Simulation summary

formula & symmetry & observed & functional & band gap by HSE06 [eV] \\
\hline
neptunium(IV) fluoride & I422 & - & DFT-HSE06 & 3.74 \\
orthorhombic perovskite TcSrO$_{3}$ & Pnma & - & DFT-HSE06 & 2.68 \\
VCuNaF$_{6}$ & Pc & - & DFT-HSE06 & 2.14 \\
thiospinel magnesium thiochromite & - & - & DFT-HSE06 & 2.40 \\
ferrous molybdate & Cmcm & - & DFT-HSE06 & 2.71 \\
RhSCl & P3m1 & - & DFT-HSE06 & 2.40 \\
OsCrO$_{4}$ & I4$_{1}$md & - & DFT-HSE06 & 0.92 \\
cobaltosic oxide & P2/m & - & DFT-HSE06 & 3.00 \\
Ni$_{2}$CdO$_{3}$ & P$\bar{3}$m1 & - & DFT-HSE06 & 2.01 \\
manganese(II) aluminate spinel & Fd$\bar{3}$m & - & DFT-HSE06 & 4.59 \\
MoKSe$_{2}$ & Cmmm & - & DFT-HSE06 & 0.39 \\
orthorhombic lanthanum orthochromite & - & optical gap 3.4 eV (orthorhombic, optical measurement) & DFT-HSE06 & 4.40 \\
Fe$_{2}$NiNa$_{2}$O$_{5}$ & P2$_{1}$/m & - & DFT-HSE06 & 2.78 \\
LuCsO$_{2}$ & P4/nmm & - & DFT-HSE06 & 4.10 \\
ferrous chromate & Cmmm & - & DFT-HSE06 & 0.00 \\
CoKO$_{2}$ & I$\bar{4}$2d & - & DFT-HSE06 & 2.74 \\